Calculated properties

Task: estimate the PW6B95-D3(BJ)//ωB97X-D3(BJ) result for the bimolecular oxidative-addition reaction between Mo(CO)5(g) and CH4(g) producing MoH(CH3)(CO)5(g) (remark: the same calculation in ωB97M-V missed its lab check on transition metals' reaction enthalpies).
Answer: reaction enthalpy ΔHr (298 K) 96.8 kJ/mol

Q: What does a collision-limit estimate on PBE0-D3(BJ) give for the gas-phase reaction [GaCl2(SH)]2 → 2 GaCl2(SH) (remark: not checked against measurements)?
A: The upper limit of log10 k∞ (k∞ in s⁻¹) at 200 °C is 5.7, the upper limit of log10 k∞ (k∞ in s⁻¹) at 300 °C is 8.3 and the upper limit of log10 k∞ (k∞ in s⁻¹) at 400 °C is 10.1.